First-principles data

Q: What does r²SCAN+rVV10 give for Hf(NEtMe)4 adsorbed on fluorinated β-Ga2O3(010), with 2.9 terminal F and 8.7 bridging F per nm² (coverage 0.49 per nm², intact) (remark: the surface is metastable, as it has a lower form; a bond of the surface opens)?
A: The slab deformation energy is 2.69 eV, the adsorbate distortion energy is 2.23 eV, the interaction energy of the deformed adsorbate and surface is -8.76 eV and the nonlocal dispersion component of E_ads is -1.12 eV.